HISS gives the (110) surface of FeP4 in C2221 (8.9 Å film) a calculated minimum vertical band gap of 2.426 eV. Experimentally, bulk FeP4 (monoclinic, P21/c) has a band gap of 0.32 eV (300 K, thermal gap, twice the resistivity activation energy, resistivity vs temperature).
HSE03 predicts that the (112̄0) facet of InGa₃N₂As₂ in P3m1, #156 (7.2 Å slab) has a calculated minimum vertical band gap of 1.041 eV.
HSE predicts that In4GaP4Sb in Imm2 has a calculated minimum vertical band gap of 0.836 eV.
WC predicts that the (112̄0) facet of MgCN₂ in P6₃/mmc, #194 (8.1 Å slab) has a calculated minimum vertical band gap of 3.274 eV.
LDA predicts that the (010) facet of ordered Bi₂Se₀.₅Te₂.₅ in C2/m, #12 (4.3 Å slab) has a calculated minimum vertical band gap of 0.305 eV.
GGA-PBEsol gives the (010) facet of Cd₃S₂Se in Fdd2, #43 (18.8 Å slab) a calculated minimum vertical band gap of 1.180 eV.
HSE gives the (110) surface of Pb3Se2Te in P2/m (7.6 Å film) a calculated minimum vertical band gap of 1.345 eV.
rev-vdW-DF2 gives a two-dimensional structure of Ag₂TeCl₆ in R3̄, #148 (number of layers: 1) a calculated minimum vertical band gap of 2.364 eV.